Computed values

1. TbYCu$_2$O$_4$ (No. 164): DFT (r2SCAN) m$_e$* (DOS) 1.8 m_0, N$_c$ at 300 K 6.1e+19 cm^-3, energy difference between the first and second conduction bands 0.50 eV, effective mass of a hole (m*$_h$) 3.5 m_0, density of states effective mass of holes 13 m_0, effective density of states at the valence band edge at 300 K 1.2e+21 cm^-3
2. Cs2MoBr2F4 (I4/mmm): r2SCAN+U+rVV10 m$_e$* (DOS) 20 m_0, N$_c$ at 300 K 2.2e+21 cm^-3, energy difference from the first conduction band to the next with the same spin 1.04 eV, effective mass of a hole (m*$_h$) 3.6 m_0, density of states effective mass of holes 7.1 m_0, effective density of states at the valence band edge at 300 K 4.7e+20 cm^-3
3. PbB$_5$O$_7$F$_3$ (No. 36): DFT (r2SCAN) m$_e$* (DOS) 9.7 m_0, N$_c$ at 300 K 7.6e+20 cm^-3, energy difference between the first and second conduction bands 0.00 eV, effective mass of a hole (m*$_h$) 2.4 m_0, density of states effective mass of holes 3.6 m_0, effective density of states at the valence band edge at 300 K 1.7e+20 cm^-3
4. Li$_4$NiWO$_6$ (No. 5): r2SCAN+U m$_e$* (DOS) 3.0 m_0, N$_c$ at 300 K 1.3e+20 cm^-3, energy difference from the first conduction band to the next with the same spin 0.18 eV, opposite-spin CB edge relative to the overall CB minimum 0.05 eV, effective mass of a hole (m*$_h$) 2.9 m_0, density of states effective mass of holes 2.5 m_0
5. NiVO4 (Cm): r2SCAN+U m$_e$* (DOS) 4.4 m_0, N$_c$ at 300 K 2.3e+20 cm^-3, energy difference from the first conduction band to the next with the same spin 0.30 eV, opposite-spin CB edge relative to the overall CB minimum 1.14 eV, effective mass of a hole (m*$_h$) 2.8 m_0, density of states effective mass of holes 3.5 m_0
6. Rb$_3$IO$_4$ (No. 44): DFT (r2SCAN) m$_e$* (DOS) 3.2 m_0, N$_c$ at 300 K 1.4e+20 cm^-3, energy difference between the first and second conduction bands 1.57 eV, effective mass of a hole (m*$_h$) 3.0 m_0, density of states effective mass of holes 9.3 m_0, effective density of states at the valence band edge at 300 K 7.1e+20 cm^-3
7. LiTl3Mn2Cl8 (P-3m1): r2SCAN+U+rVV10 m$_e$* (DOS) 3.0 m_0, N$_c$ at 300 K 1.3e+20 cm^-3, energy difference from the first conduction band to the next with the same spin 0.03 eV, effective mass of a hole (m*$_h$) 3.1 m_0, density of states effective mass of holes 5.8 m_0, effective density of states at the valence band edge at 300 K 3.5e+20 cm^-3
8. LaYS$_2$F$_2$ (No. 99): DFT (r2SCAN) m$_e$* (DOS) 0.51 m_0, N$_c$ at 300 K 9.1e+18 cm^-3, energy difference between the first and second conduction bands 1.41 eV, effective mass of a hole (m*$_h$) 1.4 m_0, density of states effective mass of holes 3.3 m_0, effective density of states at the valence band edge at 300 K 1.5e+20 cm^-3